DFT results

At the PBEsol level, Mn substituting for Hf in Hf2NiAl3 (R-3m) (1 in 8) shows a density of states within about 0.4 eV of the Fermi level of 0.766 states/eV per atom and a spin polarisation near the Fermi level of -7.17 %.

At the r2SCAN level, a v(Cd)× center (site 2 of 4) in CdO2Zn (Cm, no. 8) (32-atom cell) shows a mean outward shift of the defect site's first shell of neighbours of 0.083 Å and a largest shift of a host atom of 0.128 Å.

At the PBEsol level, a Si(Ge) center in Ge2PdYZn (I-4m2, no. 119) (1 in 10) shows a substitution energy of -0.28 eV.

According to r2SCAN, HgMgSSeTe6Zn6 (Cm, no. 8) has a volume of 27.9 Å³ per atom.

At the PBEsol level, a F(O) center in Br5Cs2MoO (I4mm, no. 107) (1 in 4) shows a net spin moment of the cell of 5 μB and a largest spin moment on one atom of 1.100 μB.

At the HSE06 level, the Au2HfPd(001) surface (Pmmn, no. 59) (20.0 Å film) shows a work function of 4.51 eV.

According to PBEsol, Cd4ZnSe2Te3 (Imm2) (remark: without LO-TO splitting) has a top optical phonon of 187 cm⁻¹.

At the r2SCAN level, Mo substituting for Al in Sr2AlNbO6 (Fm-3m) (1 in 4) (remark: doubtful) shows a largest spin moment on one atom of 1.514 μB.

According to rMS-RPBEl, the BiKSSe(11-20) surface (R3m, no. 160) (6.2 Å film) has an ionization potential of 4.37 eV.

According to r²SCAN+SOC, a Te(Se) center (site 2 of 3) in SSe5Zn6 (Pmm2, no. 25) (1 in 10) (remark: doubtful: it includes the strain energy of another functional's geometry) has a substitution energy of 0.77 eV.

At the LDA level, AsS2Se3Zr4 (C2/m, no. 12) shows a density of states within about 0.4 eV of the Fermi level of 0.403 states/eV per atom.

According to PBEsol, Co4RuZr5 (P4/mmm, no. 123) has an energy of formation of -0.36 eV per atom.

According to r2SCAN, AgCa2Pd3Sb4 (P-4m2, no. 115) has a density of states within about 0.4 eV of the Fermi level of 0.374 states/eV per atom.

At the PBEsol level, a Ga(Zn) center in RuSc2Zn4 (P4/nmm, no. 129) (1 in 16) shows a density of states within about 0.4 eV of the Fermi level of 0.327 states/eV per atom.

At the SevenNet-0 (machine-learned potential) level, Au9Mg2 (C2/m, no. 12) shows a volume of 18.0 Å³ per atom.

At the r²SCAN+D3(BJ) level, Cl4OS3U2 (R3m, no. 160) shows a volume of 25.9 Å³ per atom.